Simulation summary

Q: What does GGA-PBEsol give for Mg2CdZnO4 (R-3m) (remark: without LO-TO splitting)?
A: The highest Γ-point phonon frequency is 598 cm⁻¹.

Task: estimate the HSE03+SOC result for cubic PtZnAs (F-43m, #216).
Answer: elastic stiffness constant C44 14.49 GPa, Poisson's ratio (Voigt–Reuss–Hill average) 0.450, longitudinal wave velocity of the polycrystalline aggregate 3.750 km/s, vt (polycrystal) 1.134 km/s and Debye temperature (elastic) 147.8 K

Task: estimate the GGA-PBEsol result for YTi2Rh3 (P4/mmm).
Answer: enthalpy of formation -0.8 eV atom⁻¹

Task: estimate the PET-MAD-S 1.6 (machine-learned potential) result for HgZrF6 (R-3) (remark: doubtful: it relaxed to a cell whose proportions differ from the given one's by over 8%).
Answer: volume 17 Å^3/atom

Q: What does GGA-PBEsol give for cubic GaNiRuSc (F-43m, #216) (on the lattice of ScRuNiAl)?
A: The lowest optical-branch frequency at the BZ center (negative for an imaginary mode) is 184.7 cm⁻¹.

Q: What does GGA-PBEsol give for hexagonal AlZnTa4N2 (P-6m2, #187)?
A: The lowest optical-branch frequency at the BZ center (negative for an imaginary mode) is 58.36 cm⁻¹.

Task: estimate the HSE06 hybrid DFT result for hexagonal cadmium(II) telluride (CdTe) (P6_3/mmc, #194).
Answer: calculated VBM–CBM gap 0.0 eV
When CdTe (phase not stated) is measured, the band gap is 1.44 eV (298 K, one of two phases listed, phase not identified).

Q: What does GGA-PBEsol give for monoclinic SnLi2MgSSe3 (Cm, #8)?
A: The volume is 24 Å^3/atom.